At the HSE level, a Si dangling bond (backed by one Ge, one O and one Si) with added Cl near the interface of SiO2 on Si0.5Ge0.5(001) strained to Si (0.7 Å into the Si0.5Ge0.5 from interface 2) (remark: one site in one model; shallow levels aren't counted; a lower structure may be missing) shows a stable charge state across the Si0.5Ge0.5 band gap of 0.00 e.